First-principles data

crystal; case; functional; remark; E(-1/-2) − Ev, orthorhombic Hf0.5Zr0.5O2 [eV]; depth of the (-1/-2) trap level below the conduction band edge of orthorhombic Hf0.5Zr0.5O2 [eV]; -1/-2 CTL referenced to the VBM of amorphous Al2O3 [eV]; depth of the (-1/-2) defect level below the conduction band edge of amorphous Al2O3 [eV]
H interstitial (H_i) near the interface, o-Hf0.5Zr0.5O2(100) on a-Al2O3; 1.4 Å into the orthorhombic Hf0.5Zr0.5O2 from interface 1, bonded to 1 O + 1 Zr at charge +1, bonded to 2 Hf + 1 Zr at charge -2; DFT-HSE06; "one site in one model; one charge is only metastable; this method missed its lab check"; 5.90; -0.34; 5.60; -0.16